HSE03 predicts that Ge substituting for As in Ca3AsClBr2 in P4/mmm (1 in 4) has a total magnetic moment per cell of 1 Bohr magnetons and a largest on-site spin moment of 0.427 Bohr magnetons.

DFT (LDA) gives a neutral magnesium vacancy (VMg) in CaMg2MnSe4 in Fmmm (cell size N_atoms = 32) (remark: doubtful: the moment doesn't fit the electron count, so bands are partly filled on this k-mesh) a total magnetic moment per cell of 1.873 Bohr magnetons and a largest on-site spin moment of 4.551 Bohr magnetons.

AM05 gives a neutral native arsenic interstitial (As(i)) in In2GaAs3 in P2_1 (cell size N_atoms = 24) (remark: doubtful) a total magnetic moment per cell of 0.183 Bohr magnetons and a largest on-site spin moment of 0.026 Bohr magnetons.

vdW-DF-C09 predicts that a copper atom occupying a mercury lattice site (CuHg) (next to 4 Te) in Hg2ZnSTe2 in P3m1 (sublattice concentration 1/8) (remark: doubtful: the moment doesn't fit the electron count, so bands are partly filled on this k-mesh) has a total magnetic moment per cell of 0.627 Bohr magnetons and a largest on-site spin moment of 0.102 Bohr magnetons.

DFT (LDA) gives a selenium atom occupying a bromine lattice site (SeBr) in ordered ScSBr0.5I0.5 in Pmm2 (sublattice concentration 1/4) a total magnetic moment per cell of 0.991 Bohr magnetons and a largest on-site spin moment of 0.694 Bohr magnetons.

DFT (LDA) gives a tellurium atom occupying a chlorine lattice site (TeCl) in common salt in Immm (+0.75% biaxial strain in the (110) plane, 1/16 doping) a total magnetic moment per cell of 1 Bohr magnetons and a largest on-site spin moment of 0.480 Bohr magnetons.

PBEsol+D3(BJ) predicts that Br substituting for C in Al4CO4 in Cmc21 (1 in 6) has a total magnetic moment per cell of 1 Bohr magnetons and a largest on-site spin moment of 0.430 Bohr magnetons.

mBEEF gives a chromium atom occupying a gallium lattice site (CrGa) (site 1 of 2) in 3R-gallium monoselenide (sublattice concentration 1/14) a total magnetic moment per cell of 3 Bohr magnetons and a largest on-site spin moment of 3.376 Bohr magnetons.

DFT (LDA) predicts that a neutral sulfur-on-bromine antisite (SBr) in AlSBr in C2/m (cell size N_atoms = 36) has a total magnetic moment per cell of 0.967 Bohr magnetons and a largest on-site spin moment of 0.345 Bohr magnetons.

DD-PBE0 gives Ti substituting for Nb in K2TaNbO6 in Cm (1 in 4) (remark: doubtful) a total magnetic moment per cell of 1 Bohr magnetons.

DFT-PBEsol gives a selenium atom occupying a bromine lattice site (SeBr) in NaCaClBr2 in Cmcm (sublattice concentration 1/12) a total magnetic moment per cell of 1 Bohr magnetons and a largest on-site spin moment of 0.607 Bohr magnetons.

DFT-r2SCAN gives Ca substituting for Sn in pyrite-type SnO2 in Pa-3 (1 in 16) a total magnetic moment per cell of 2 Bohr magnetons and a largest on-site spin moment of 0.189 Bohr magnetons.

PBEsol+U gives a nitrogen atom occupying an oxygen lattice site (NO) (site 2 of 7) in lithium hexatitanate in C2/m (7.69% N-doped) a total magnetic moment per cell of 1 Bohr magnetons and a largest on-site spin moment of 0.627 Bohr magnetons.

r2SCAN+SOC predicts that a molybdenum atom occupying a tungsten lattice site (MoW) (4-fold site) in ErAgW2O8 in C2/m (sublattice concentration 1/4) has a total magnetic moment per cell of 5.903 Bohr magnetons, a largest on-site spin moment of 2.865 Bohr magnetons and a max. abs. orbital moment on a single atom of 0.954 Bohr magnetons.

DFT-r2SCAN predicts that a neutral aluminum-on-cobalt antisite (AlCo) in CoAl11 in P-3m1 (cell size N_atoms = 48) (remark: doubtful) has a total magnetic moment per cell of 1.68 Bohr magnetons.

rev-vdW-DF2 predicts that a germanium atom occupying a tellurium lattice site (GeTe) (6-fold site) in Te4O9 in R-3 (sublattice concentration 1/8) (remark: doubtful: the moment doesn't fit the electron count, so bands are partly filled on this k-mesh) has a total magnetic moment per cell of 1.858 Bohr magnetons and a largest on-site spin moment of 0.135 Bohr magnetons.

DFT (LDA) gives an antimony atom occupying a sulfur lattice site (SbS) (site 1 of 6) in Na2In2SiS6 in Cc (sublattice concentration 1/24) a total magnetic moment per cell of 1 Bohr magnetons and a largest on-site spin moment of 0.866 Bohr magnetons.

DFT-r2SCAN predicts that a neutral mercury vacancy (VHg) (site 2 of 2) in Hg2Zn4S5Se in P3m1 (cell size N_atoms = 36) (remark: doubtful: the moment doesn't fit the electron count, so bands are partly filled on this k-mesh) has a total magnetic moment per cell of 0.781 Bohr magnetons and a largest on-site spin moment of 0.126 Bohr magnetons.

DFT (LDA) predicts that Au substituting for Al in alpha-Al2O3 in R-3c (1 in 16) has a total magnetic moment per cell of 2 Bohr magnetons and a largest on-site spin moment of 0.869 Bohr magnetons.

PBEsol+SOC gives a manganese atom occupying a tin lattice site (MnSn) in copper zinc tin sulphide in I-42m (sublattice concentration 1/4) a total magnetic moment per cell of 3.071 Bohr magnetons, a largest on-site spin moment of 3.582 Bohr magnetons and a max. abs. orbital moment on a single atom of 0.010 Bohr magnetons.

r2SCAN-L predicts that a boron atom occupying a germanium lattice site (BGe) in kesterite CZGeS (sublattice concentration 1/4) (remark: doubtful: the moment doesn't fit the electron count, so bands are partly filled on this k-mesh) has a total magnetic moment per cell of 0.772 Bohr magnetons and a largest on-site spin moment of 0.091 Bohr magnetons.

r2SCAN+rVV10 predicts that a neutral zinc vacancy (VZn) in dizinc titanate in Fd-3m (cell size N_atoms = 28) has a total magnetic moment per cell of 1.999 Bohr magnetons and a largest on-site spin moment of 0.142 Bohr magnetons.

DFT-r2SCAN predicts that an iron atom occupying a zinc lattice site (FeZn) (site 2 of 4) in CdZn2O3 in Pm (sublattice concentration 1/8) (remark: doubtful: the moment doesn't fit the electron count, so bands are partly filled on this k-mesh) has a total magnetic moment per cell of 4.562 Bohr magnetons and a largest on-site spin moment of 3.687 Bohr magnetons.

DFT (LDA) predicts that a tin atom occupying a phosphorus lattice site (SnP) (site 2 of 2) in CsSiP2O7F in P2_1 (sublattice concentration 1/8) has a total magnetic moment per cell of 0.979 Bohr magnetons and a largest on-site spin moment of 0.600 Bohr magnetons.

r2SCAN+rVV10 gives Cs4LiNi5S8 in Pm (closely spaced impurity pair) (remark: doubtful: the moment doesn't fit the electron count, so bands are partly filled on this k-mesh) a total magnetic moment per cell of 1.843 Bohr magnetons and a largest on-site spin moment of 0.546 Bohr magnetons.

DFT-r2SCAN predicts that a rubidium atom occupying a strontium lattice site (RbSr) in SrGe2O5 in C2/c (sublattice concentration 1/4) has a total magnetic moment per cell of 1 Bohr magnetons and a largest on-site spin moment of 0.672 Bohr magnetons.

rVV10 gives a phosphorus atom occupying a selenium lattice site (PSe) (site 2 of 4) in In2GaSe2S in P3m1 (sublattice concentration 1/16) (remark: doubtful) a total magnetic moment per cell of 0.331 Bohr magnetons and a largest on-site spin moment of 0.051 Bohr magnetons.

DFT-PBEsol predicts that a lithium atom occupying a copper lattice site (LiCu) (next to 8 Al, 5 Cu and 1 Ir) in IrCo4Cu3Al8 in Pmm2 (sublattice concentration 1/6) (remark: doubtful) has a total magnetic moment per cell of 1.088 Bohr magnetons.

DFT-r2SCAN gives a selenium atom occupying a copper lattice site (SeCu) in spinel GeCu2O4 in I4_1/amd (sublattice concentration 1/8) (remark: not the ground state; doubtful: two programs disagree under PBEsol) a total magnetic moment per cell of 7 Bohr magnetons.

r2SCAN+rVV10 gives F substituting for O (next to 1 Fe) in K2NaFeO3 in Cmme (1 in 12) a total magnetic moment per cell of 1 Bohr magnetons and a largest on-site spin moment of 3.671 Bohr magnetons.

r2SCAN+D3(BJ)-ATM gives a neutral F vacancy (6-fold site) in CsK2PdF5 in P4/mbm (36-atom cell) a total magnetic moment per cell of 1 Bohr magnetons and a largest on-site spin moment of 0.635 Bohr magnetons.

DFT-PBEsol gives a sodium atom occupying a calcium lattice site (NaCa) in calcium dioxide in C2/c (sublattice concentration 1/18) a total magnetic moment per cell of 0.938 Bohr magnetons and a largest on-site spin moment of 0.062 Bohr magnetons.